When ordered Sn0.5Si0.5O2 (#65) is calculated with HSE06 hybrid DFT, the theoretical largest energy gap near the Fermi level is 4.039 eV and the theoretical E_LUMO − E_HOMO is 4.039 eV.
When Pt on the Cu site (Pt_Cu) in ScCu2 (#139) (1 in 18) is calculated with revPBE, the electronic density of states near the Fermi level (within about 0.4 eV) is 0.411 states/eV per atom.
We ran DFT (PBEsol) on the neutral C self-interstitial (C_i) in Zr2W2C3 (#160) (28-atom cell, from the pure elements) and found that its formation energy is 0.22 eV.
When As on the Sn site (As_Sn) in SnGe5 (#12) (25% As) is calculated with r2SCAN meta-GGA, the electronic density of states near the Fermi level (within about 0.4 eV) is 0.135 states/eV per atom.
When PtNiCuAl2 (#156) is calculated with SevenNet-0 (machine-learned potential), the E_f is -0.58 eV per atom.
We ran rev-vdW-DF2 on ZrGeSi4N8 (#6) and found that its directionally averaged hole effective mass (harmonic mean) is 1.270 m_e.
When Hf4TeSe6S (#156) is calculated with HSE06@PBE, the theoretical Eg is 0.80 eV.
When SrAlSi (#187) is calculated with SCAN, the electronic density of states near the Fermi level (within about 0.4 eV) is 0.371 states/eV per atom.
When ordered Ga0.5Al0.5Sb (#160) is calculated with DFT (PBE), the cell volume per atom is 30.1 A^3/atom.
We ran DFT-LDA on the (010) surface of AlB2N3 (#8) (7.9 Å film) and found that its IP is 5.35 eV.
When a neutral Se monovacancy (v_Se) (3-fold site) in Nb4VSe8 (#194) (26-atom cell) is calculated with r2SCAN meta-GGA, the electronic density of states near the Fermi level (within about 0.4 eV) is 0.333 states/eV per atom, the spin polarization near EF is 10.75 %, the total magnetic moment per cell is 4.791 μB and the maximum site-projected spin moment is 1.855 μB.
We ran DFT (PBE) on Fe3Co2Ni (#164) and found that its bulk elastic modulus is 184 GPa.